Simulation summary

Task: estimate the r2SCAN result for CaTa2O6(110) (space group Pbcn, No. 60).
Answer: E_surf 1.11 J/m^2

Q: What does r2SCAN give for LiRh3O6 (space group I41/amd, No. 141) (remark: the magnetic order is undecided)?
A: The largest atomic magnetic moment is 0.36 μB, the μ0M is 0.20 T, the magnitude of the spin polarisation P at the Fermi energy is 77 % and the energy of the lowest non-ferromagnetic order relative to the ferromagnetic state is 3 meV per magnetic atom.